{"formula": "In4BiSe3", "sg": "I4/mmm", "xc": "derived from Eliashberg theory (on r²SCAN's linear response, with PBEsol's spin-orbit correction)", "Jd (clean limit) [MA/cm²]": 32.9}